At the HSE06 on r2SCAN geometries level, an O vacancy holding one H (charge 0; as H on metal; the missing O was bonded to 3 In and 1 Zn; nearest metals In at 1.8 Å, Zn at 2.1 Å, In at 2.2 Å, In at 2.4 Å and Ga at 3.3 Å) in amorphous In-Ga-Zn oxide (In:Ga:Zn = 2:1:1) (remark: not checked against measurements; a learned potential made the glass; it may ionize in a larger cell; this form is never the stable one in HSE06) shows a standard deviation of the whole ESR pattern from In, Ga and H hyperfine splittings of 271.2 mT, a standard deviation of the whole ESR pattern from In, Ga and H hyperfine splittings (without the nucleus that adds most) of 175.8 mT and a participation ratio of the spin (as a share of a cell of about 170 atoms) of 0.049.

According to HSE06 on r2SCAN geometries, an O atom (bonded to 2 In and 1 Ga; to 3 In and 1 Zn without the defect; 2.42 Å from the defect) at an O vacancy (charge +2; the missing O was bonded to 2 In and 2 Ga; nearest metals In at 2.2 Å, Ga at 2.2 Å, Ga at 2.3 Å, In at 2.4 Å and In at 3.0 Å) in In-Ga-Zn oxide (amorphous, 3:2:1 metal atomic ratio) (remark: such values missed their lab check; a learned potential made the glass; includes a lasting rearrangement of the glass) has a quadrupole coupling C_Q of ¹⁷O of 4.87 MHz.

According to LAK on r2SCAN geometries, an O atom (bonded to 1 In, 1 Ga and 1 Zn; 3.52 Å from the defect) at interstitial H (charge -1; as H on metal; nearest metals Zn at 1.7 Å, In at 1.8 Å, Ga at 2.5 Å, Zn at 3.3 Å and Zn at 3.3 Å) in amorphous InGaZnO4 (cooled at 270 K/ps) (remark: such values missed their lab check; a learned potential made the glass; usually not the lowest form at this charge) has a quadrupole coupling C_Q of ¹⁷O of 3.71 MHz.

According to rev-vdW-DF2, the WAl5 (10-11) surface (space group P6322) (outer planes as cut: Al/Al/Al/Al at depths of 0.0/0.3/0.6/1.0 Å, number 3 by rising energy of 3 such terminations, which differ deeper down) (remark: not checked against measurements) has a work function of 4.3 eV.

At the r2SCAN ΔSCF level, the point defect In_C in cubic diamond (C) (charge -1, atom: C with 3 C at 1.49 Å and 1 In at 1.90 Å, 1.9 Å from the defect) (remark: such values missed their lab check) shows a core-level C 1s binding-energy shift (relative to the perfect crystal) of -3.03 eV, an initial-state part of the C 1s shift (relative to the perfect crystal) of -2.93 eV and a final-state (screening) part of the C 1s shift (relative to the perfect crystal) of -0.10 eV.

According to RPBE//rev-vdW-DF2, an adlayer of RhCp on Rh(211) (1.78 nm² cell) (remark: not checked against measurements; lies above a mixture of thinner and denser layers in rev-vdW-DF2) has a mean formation energy per adsorbate (3.9 per nm², against Rh(s), CH4(g) and H2(g)) of 6.57 eV.

According to r2SCAN-D4//ωB97X-D3(BJ), gas-phase PH2Br fragmenting into PH2 and atomic bromine (remark: not checked against measurements) has a bond dissociation energy at 0 K of 2.69 eV.

According to PBEsol ΔSCF on r2SCAN+rVV10 geometries, a Hf atom (in C10H11HfO; bonded to O and 10 C, and to O of the surface) of the adsorbed product of the step O-Hf(C5H5)2Cl* + H2O → O-Hf(C5H5)2(OH)* + HCl (earlier: HfCp2Cl2 binds at O-H and loses Cl as HCl) on α-cristobalite SiO2 (101) with silanol number αOH = 4.9 nm⁻² (single silanols) (coverage 0.61 per nm²) (remark: not checked against measurements; the product may have lower forms; less sure for a transition metal in a compound) has a core-level Hf 4f7/2 binding-energy shift (relative to Hf bonded to 2 Cl and 10 C in gaseous HfCp2Cl2) of -0.27 eV.

At the ωB97M-V//ωB97X-D3(BJ) level, loss of SH from gas-phase V(SH)4⁺ to form V(SH)3⁺ (remark: not checked against measurements; unsure, as CCSD(T) disagrees) shows a dissociation energy at 0 K of 2.38 eV.

At the RPBE//rev-vdW-DF2 level, formation of cyclo[C(CH2CH3)(Si)CHCHCHCH]* and Cl* from cyclo[C(CH2CH3)(SiCl)CHCHCHCH]* on the NiSi(111) facet with Ni/Si termination (remark: the surface itself rearranges; the barrier may be too low, as DFT didn't follow the whole path) shows an activation barrier from the adsorbed reactant of 0.66 eV.

At the r2SCAN + Landauer transport level, the Σ51 (551)[1-10] symmetric tilt grain boundary in CsCl-type NiAl (remark: this method missed its lab check on pure metals' clean boundaries; may depend on the cell's size) shows a specific resistance of 0.467 fΩ m², a mean electron reflection probability of 32.7 % and a Landauer conductance per area of 0.6993 ×10¹⁵ S/m².

According to r²SCAN, the recoil ejection of N from the surface of bare HfN(100) (kick along the outward normal to the N atom, which has 5 N-Hf bonds to the surface and is outermost, 0.82 nm² cell at 0 K) has a mean length of its N-Hf bonds to the surface (before the kick) of 2.27 Å, a Bader charge of the kicked N (before the kick) of -1.91 e and a mean Bader charge of the Hf bonded to it (before the kick) of 1.96 e.

At the r²SCAN level, Os on Al's site paired with one Al vacancy in OsAl (space group Pm-3m) (remark: not checked against measurements; its lowest form is Os vacancy plus 2 × Os on Al's site; uses lower magnetic states in which it wasn't relaxed) shows a binding energy (positive if they attract) (Os vacancy and 2 × Os on Al's site) of 1.14 eV.

According to GGA-PBEsol, ZrO2 + 6.25 at.% Y (cation basis), orthorhombic Pbca, antipolar, with 1.56% of O sites empty to balance the dopant charge (clamped to the polar phase's (001) plane at -3% biaxial strain, in its own lowest orientation, one quasi-random Zr30Y2O63 cell) (remark: not checked against measurements) has a shortest edge of the pseudocubic cell of 4.914 Å, a middle edge of the pseudocubic cell of 5.107 Å and a longest edge of the pseudocubic cell of 5.310 Å.

According to harmonic transition-state theory on RPBE//rev-vdW-DF2, the reaction SiHCl3* → SiHCl2* + Cl* on Mo(110) (remark: the path may rise further; it probably has a faster way to split; only an estimate, as no saddle converged; further bonds break past the saddle; the reactant is unbound in this method, so this means little) has a log10 of the forward rate constant in s⁻¹ (200 °C) of 13.0, a log10 of the forward rate constant in s⁻¹ (300 °C) of 13.1 and a log10 of the forward rate constant in s⁻¹ (400 °C) of 13.1.

At the HSE06 on r2SCAN geometries level, a Ga atom (bonded to 4 O; 3.84 Å from the defect) at interstitial H (charge +1; as a hydroxyl; nearest metals Ga at 2.5 Å, Ga at 2.5 Å, Zn at 2.6 Å, Zn at 2.9 Å and Ga at 3.1 Å) in amorphous Ga-Zn mixed oxide with a molar Ga-to-Zn ratio of 5:1 (remark: such values missed their lab check; a learned potential made the glass) shows a quadrupole coupling C_Q of ⁷¹Ga of 29.8 MHz.

At the ωB97M-V//ωB97X-D3(BJ) level, the neutral N loss channel in DEA to gaseous CH2FCN leaving CH2FC⁻ as a loosely bound complex (parent molecule: fluoroacetonitrile) (remark: not checked against measurements) shows a thermochemical threshold energy at 0 K of 4.42 eV.

At the RPA@PBEsol//rev-vdW-DF2 level, NiSi2 (space group Fm-3m) (remark: not checked against measurements; counts from a ferromagnet, for which the RPA is doubtful) shows a formation energy of -0.2 eV/atom. In the lab, it shows a formation enthalpy of -87 kJ/mol, or -0.3 eV/atom.

At the rev-vdW-DF2 level, an ordered monolayer of the phosphonic acid C18H39O3P (R-PO(OH)2 → RPO3H* + H*, R = octadecyl, H* on a surface anion) on clean monoclinic HfO2(001) (2.53 molecules per nm², 2 per cell) (remark: not checked against measurements; protons moved, so the layer isn't quite the equation's product; includes a rearrangement of the surface) shows a reaction energy per molecule (from the uncoated surface and the gas, negative if favourable) of -5.07 eV and a reaction energy per area (from the uncoated surface and the gas, negative if favourable) of -12.8 eV/nm².

According to r²SCAN, a Zn atom (bonded to 3 O and 1 H; to 4 O without the defect; 1.71 Å from the defect) at an O vacancy holding two H (charge 0; as two H on metals; the missing O was bonded to 1 Ga and 2 Zn; nearest metals Zn at 1.8 Å, Zn at 1.9 Å, Ga at 2.4 Å, Zn at 3.3 Å and Ga at 3.3 Å) in amorphous In-Ga-Zn oxide (In:Ga:Zn = 1:1:4) (remark: such values missed their lab check; a learned potential made the glass) has a quadrupole coupling C_Q of ⁶⁷Zn of -19.4 MHz and a field-gradient asymmetry η of 0.56.

According to HSE, the point defect Nb_In in InAs has a distance from the Nb atom to its nearest neighbour, As (charge +2) of 2.48 Å and a displacement of the Nb atom from the lattice site (charge +2) of 0.08 Å.

At the HSE06 on r2SCAN geometries level, a Ga atom (neighbours O at 1.85, 1.91 and 1.93 Å; nearest metal Zn at 2.96 Å; 1.78 Å from the defect) with the most spin in its sphere at an O vacancy (charge +1; the missing O was bonded to 1 In and 2 Ga; nearest metals Ga at 1.8 Å, Ga at 2.3 Å, In at 3.3 Å, In at 3.3 Å and Ga at 3.5 Å) in In-Ga-Zn oxide (amorphous, 1:2:1 metal atomic ratio) (remark: not checked against measurements; a learned potential made the glass; this method's Ga and In couplings were 30 to 70% too small in two measured radicals; the isotropic part lacks core polarization; this form is never the stable one in HSE06) shows an isotropic ⁶⁹Ga hyperfine coupling of 3687 MHz, a principal ⁶⁹Ga hyperfine value (smallest in size) of 3602 MHz, a principal ⁶⁹Ga hyperfine value (middle in size) of 3603 MHz and a principal ⁶⁹Ga hyperfine value (largest in size) of 3855 MHz.

According to rev-vdW-DF2, the elementary step CCN* + * → C2* + N* on tetragonal MoSi2(112) with Si termination (remark: not checked against measurements; the surface itself rearranges) has a reaction energy (each species adsorbed separately) of 0.38 eV.

According to r2SCAN+rVV10, the reaction Zr-O + NH3 → Zr-NH2 + H-O of one molecule with one Zr-O bond in vitreous ZrO2 (at one 2.18 Å bond picked for a low product, with the attacked Zr bonded to 6 O, and the leaving O to 4 Zr at angles of 100°, 103° and 106° to the bond) (remark: this method missed its lab check on reaction energies; a learned potential made the glass; other bonds change too; the search is unsure in glasses with a metal; the attacked bond doesn't fully break) has a reaction energy (from the free gas and the empty glass, negative if favourable) of -0.21 eV.